Simulation summary

SrCdPF in P4/nmm | r²SCAN+rVV10 | energy of formation: -2.04 eV/atom
LaAu2Ge2 in #139 | r²SCAN | energy of formation: -0.65 eV/atom
YbTi8O6 in C2/m | r²SCAN | energy of formation: -2.32 eV/atom
RbY3F10 in #225 | r²SCAN | energy of formation: -4.30 eV/atom
Ga6Se7 in P3m1 | r²SCAN+rVV10 | energy of formation: -0.65 eV/atom
Ni5Be4Zn in #166 | r²SCAN | energy of formation: -0.37 eV/atom
MgGaAsS in #160 | r²SCAN+rVV10 | energy of formation: -0.96 eV/atom
LiCuSiS3 in #9 | r²SCAN+rVV10 | energy of formation: -0.88 eV/atom
Pd7RhS8 in P-4 | r²SCAN | energy of formation: -0.44 eV/atom
CsBiMoO6 in Pnma | r²SCAN+U | energy of formation: -1.67 eV/atom
rhombohedral BiAlO3 | r²SCAN+rVV10 | energy of formation: -2.34 eV/atom
KSn30TcSe32 in #1 | r²SCAN+rVV10 | energy of formation: -0.47 eV/atom
Ba2MnO3I in P4/nmm | r²SCAN+rVV10 | energy of formation: -2.52 eV/atom
Fe2NiGa in F-43m | r²SCAN | energy of formation: -0.18 eV/atom
Mg10Ni3O16 in #12 | HSE | energy of formation: -2.20 eV/atom
PdInSb in #216 | r²SCAN | energy of formation: -0.40 eV/atom
Ba2TaN3 in #15 | r²SCAN | energy of formation: -1.32 eV/atom
Sc2B2Cl in P63/mmc | r²SCAN | energy of formation: -1.21 eV/atom
SrLa2Al3O9 in #123 | r²SCAN | energy of formation: -3.38 eV/atom
Sc2Te2Se in #15 | r²SCAN+rVV10 | energy of formation: -1.56 eV/atom
La4Sb3Te in Pmmm | r²SCAN+rVV10 | energy of formation: -1.64 eV/atom
W2NiRu in #59 | r²SCAN | energy of formation: 0.04 eV/atom
Ag3GeO4 in #218 | r²SCAN | energy of formation: -0.76 eV/atom
Cu8Mo3O16(SO4) in Pm | HSE | energy of formation: -1.25 eV/atom
MnAu3Pb2Sn2 in #164 | r²SCAN | energy of formation: -0.07 eV/atom
Rh4Hf3Te4 in #215 | r²SCAN | energy of formation: -0.88 eV/atom
CdIn2Se2S2 in F-43m | r²SCAN | energy of formation: -0.75 eV/atom
Ba6HfSn5O18 in #164 | HSE | energy of formation: -2.46 eV/atom
L12 LaPd3 in #221 | r²SCAN | energy of formation: -0.82 eV/atom
Cr8V3O18 in #1 | HSE | energy of formation: -2.39 eV/atom
Ni3In4 in #12 | r²SCAN | energy of formation: -0.13 eV/atom
Cs2Sn2O3 in R-3m | HSE | energy of formation: -1.39 eV/atom